Crystal  Method  Remark  Activation barrier from the adsorbed reactant [eV]
decomposition of surface-bound RhH(CO)₃ to surface-bound Rh(CO)₃ and hydrogen adatom on Rh(111)  r2SCAN+rVV10//rev-vdW-DF2  the same calculation in rev-vdW-DF2 missed its lab check; the slab's lower magnetic state isn't used  0.13
elementary step cyclo[C(C(C)(CH₃))CHCHC(CH₂)CHCH]* -> cyclo[C(C(C)(CH₃))CHCHC(CH)CHCH]* + H* on the Ru(101̄1) surface  RPBE//rev-vdW-DF2  -  0.58